First-principles data

Compound, Space group, Theory, me* [m_e]
tetragonal K₅Br₄F, No. 139, r2SCAN+rVV10, 0.56
monoclinic Cs₄Rb₃AgCl₈, No. 12, r2SCAN+rVV10, 0.47